Calculated properties

According to HSE06, ordered In$_{0.75}$Al$_{0.25}$P$_{0.75}$Sb$_{0.25}$ in Cm, #8 has a computed widest band gap in the vicinity of the Fermi level of 1.073 eV and a computed ε(lowest unoccupied) − ε(highest occupied) of 1.073 eV. According to MACE-MPA-0+D3(BJ) (machine-learned potential), a (100) slab of Al$_{2}$MoO$_{6}$ in P4$_{2}$/mnm, #136 (6.7 Å film) has a γ$_{surf}$ of 1.24 J m⁻². According to HISS, SrAg2Al2 in P4/nmm has a cell volume per atom of 22.3 Å3/atom. At the r²SCAN level, the (11-20) surface of PtPd2Te6 in R-3 (10.5 Å film) shows a computed energy band gap of 0.00 eV. According to PBEsol, Ag$_{3}$Pt$_{2}$ in P4$_{2}$/m, #84 has a min. optical phonon freq. at Γ (imag. as negative) of 87.57 cm-1. According to HSE06, the (10-10) surface of Cd3S2Se in P63mc (7.3 Å film) has a computed energy band gap of 2.35 eV. At the LDA level, a (11$\bar{2}$0) slab of Au$_{2}$Ge$_{2}$MgSr in P$\bar{3}$m1, #164 (8.9 Å film) (remark: doubtful: it includes the strain energy of another functional's geometry) shows a γ$_{surf}$ of 0.99 J m⁻². According to mBEEF, the (010) surface of Na2ZrSe3 in C2/m (12.0 Å film) has a computed E$_{g}$^dir of 1.409 eV. According to HSE06, the Te$_{Sb}$ defect (site 2 of 3) in Ga$_{3}$In$_{4}$Sb$_{7}$ in R3, #146 (1 in 14) (remark: doubtful) has an energy of substitution of 0.48 eV. At the HSEsol level, La3PtCu in C2/m shows a computed energy band gap of 0.00 eV. At the HISS level, the neutral V$_{O}$ defect in AsMnO$_{6}$Sr in P312, #149 (27-atom cell) shows a total spin magnetic moment of the cell of 8 Bohr magnetons and a largest local spin magnetic moment μ$_{spin}$ of 2.756 Bohr magnetons. At the LDA level, PbSnTe$_{2}$ in Amm2, #38 shows a computed energy band gap of 0.17 eV. At the PBEsol level, a (100) slab of melilite-type Be$_{2}$O$_{7}$SiY$_{2}$ (10.9 Å film) shows a γ$_{surf}$ of 1.34 J m⁻². At the r²SCAN level, the neutral As$_{P}$ defect (site 3 of 5) in AsIn$_{6}$P$_{5}$ in Pm, #6 (24-atom cell) shows an average outward breathing displacement of the defect's nearest neighbours of 0.051 Å and a largest atomic shift in the host crystal of 0.061 Å. At the PBEsol level, a (100) slab of Mg$_{2}$O$_{3}$Zn in Cmc2$_{1}$, #36 (9.8 Å film) shows an EA of 2.99 eV. At the r2SCAN+D3(BJ) level, the Ge$_{In}$ defect in Ga$_{5}$InS$_{6}$ in P3m1, #156 (1 in 4) (remark: doubtful: the moment doesn't fit the electron count, so bands are partly filled on this k-mesh) shows a total spin magnetic moment of the cell of 0.778 Bohr magnetons and a largest local spin magnetic moment μ$_{spin}$ of 0.141 Bohr magnetons. According to r²SCAN, Ag substituting for Mo in Mg2Mo3O8 in P63mc (1 in 6) (remark: doubtful: this method may have relaxed the cell to another structure than the given one) has an a of 5.918 Å, a c lattice constant of 9.989 Å, a mean distance between the dopant and its 6 nearest neighbours of 2.245 Å and a relative change in volume per atom of 0.860 %. At the HSE06 level, the Pb$_{Zn}$ defect in chalcopyrite zinc germanium phosphide in I$\bar{4}$2d, #122 (1 in 8) shows a computed widest band gap in the vicinity of the Fermi level of 0.341 eV and a computed ε(lowest unoccupied) − ε(highest occupied) of 0.000 eV. In experiments on undoped ZnGeP2 (chalcopyrite, I-42d), the band gap is 2.2 eV (298 K). According to r²SCAN, a (010) slab of RhRuTe$_{4}$ in P2$_{1}$/c, #14 (12.8 Å film) has a γ$_{surf}$ of 0.62 J m⁻². According to PBEsol, ordered Zn$_{0.6}$Hg$_{0.4}$Se$_{0.4}$Te$_{0.6}$ in Cm, #8 has a cell volume per atom of 28.2 Å3/atom. At the PBEsol level, a (010) slab of ordered Cd$_{0.5}$Hg$_{0.5}$S in Pmc2$_{1}$, #26 (7.2 Å film) shows a computed energy band gap of 1.03 eV. According to LDA, Ge$_{4}$PbSi$_{3}$Sn$_{8}$ in Pm, #6 (remark: doubtful: it includes the strain energy of another functional's geometry) has an energy relative to the composition-weighted average of Sn$_{2}$GeSi and Sn$_{2}$GePb in their R$\bar{3}$m forms of -4.798 meV atom⁻¹. At the LDA level, a (11$\bar{2}$0) slab of ordered Cd$_{0.4}$Zn$_{0.6}$S$_{0.4}$Se$_{0.6}$ in R3m, #160 (4.0 Å film) (remark: doubtful: it includes the strain energy of another functional's geometry) shows a γ$_{surf}$ of 0.40 J m⁻². At the HSE06 level, the Hf$_{Sc}$ defect in AlPt$_{3}$Sc$_{2}$ in R$\bar{3}$m, #166 (12.5% Hf) shows a D(E) averaged from about 0.4 eV below to about 0.4 eV above E$_{F}$ of 0.375 states/eV per atom.